r2SCAN meta-GGA predicts that Ga2ZnPd2Sc in P-3m1, #164 has a bulk modulus of 112 GPa.
r2SCAN meta-GGA gives InAgRh2Sc4 in R-3m, #166 a bulk modulus of 112 GPa.
r2SCAN meta-GGA predicts that Al2RhNiCo2Mn2 in P-4m2, #115 has a bulk modulus of 181 GPa.
r2SCAN+U+rVV10 gives (NH4)2CrF5·6H2O in P-3c1, #165 a bulk modulus of 29 GPa.
r2SCAN meta-GGA gives IrMo3Ta4 in Pmmm, #47 a bulk modulus of 255 GPa.
r2SCAN meta-GGA predicts that palladium diantimonide (PdSb2) in Pa-3, #205 has a bulk modulus of 96 GPa.
r2SCAN meta-GGA gives Fe3Pd13 in Amm2 a bulk modulus of 182 GPa.
r2SCAN+rVV10 predicts that Sr4P in Fdd2, #43 has a bulk modulus of 19 GPa.
r2SCAN meta-GGA predicts that Ag4ScLa3 in P4/mmm, #123 has a bulk modulus of 60 GPa.
r2SCAN+rVV10 gives K2TeCl6 in P21/c a bulk modulus of 15 GPa.
r2SCAN+rVV10 gives Sr2TeS in P4/mmm, #123 a bulk modulus of 43 GPa.
r2SCAN+rVV10 predicts that C2H2ClN3 in Pca21, #29 has a bulk modulus of 17 GPa.
r2SCAN meta-GGA gives WPt6Zn in P4/mmm a bulk modulus of 259 GPa.
r2SCAN meta-GGA gives BiPt2 in C2/m, #12 a bulk modulus of 77 GPa.
r2SCAN meta-GGA predicts that GeSi in P21 has a bulk modulus of 84 GPa.
r2SCAN meta-GGA predicts that Al2InMg9 in P4/mmm, #123 has a bulk modulus of 47 GPa.